How well do first-principles methods describe beta-Ti3Au?

Lattice constant a. Calculations give 5.086 Å with HSE06, 5.075 Å with r2SCAN0, 5.094 Å with PBE0, 5.068 Å with MS2, 5.089 Å with optB88-vdW, 5.04 Å with PBEsol, 5.052 Å with SCAN, 4.989 Å with LDA, 5.131 Å with B3LYP, 4.993 Å with revPBE+D3, 5.071 Å with r2SCAN+rVV10, 5.207 Å with vdW-DF2, 5.108 Å with PBE and 5.087 Å with r2SCAN. In the lab it is 5.094 Å (A15).

Superconducting temperature. Calculations give 0.3 K with anisotropic Eliashberg theory in PBEsol and 0.3 K with isotropic Eliashberg theory in PBEsol. Experiment gives 1 K (A15, highest reported at stoichiometric composition).

Band gap. Calculations give 0.00 eV with HISS, 0.00 eV with WC, 0.00 eV with PBEsol+SOC, 0.00 eV with HSE06, 0.00 eV with PBEsol, 0.00 eV with revTPSS, 0.00 eV with HISS+SOC, 0.00 eV with rSCAN, 0.00 eV with HSE12s+SOC, 0.00 eV with rVV10, 0.00 eV with r2SCAN, 0.00 eV with r2SCAN+SOC, 0.00 eV with PBEsol+DMFT and 0.00 eV with MS2. Measurements give 0 eV (A15, a metal, no gap).